DFT results

When Au3P2Y [C2/m] is calculated with DFT-r2SCAN, the volume is 20.8 Å³ per atom.
We ran DFT-r2SCAN on Co3Cu4NiPdPt [P4/mmm] and found that its volume is 12.0 Å³ per atom.
We ran r²SCAN+rVV10 on VSnAs2 [P3] and found that its volume is 20.2 Å³ per atom.
We ran DFT-r2SCAN on Cr5Ge [Immm] and found that its volume is 13.1 Å³ per atom.
We ran r²SCAN+rVV10 on Mn2Sc2Se5 [C2/m] and found that its volume is 22.0 Å³ per atom.
When N4NbSc3 [P-3m1] is calculated with DFT-r2SCAN, the volume is 11.0 Å³ per atom.
When AuF7Ru [C2/m] is calculated with r²SCAN+rVV10, the volume is 15.8 Å³ per atom.
We ran r²SCAN+rVV10 on Zn3Sb2As4 [P21/c] and found that its volume is 25.4 Å³ per atom.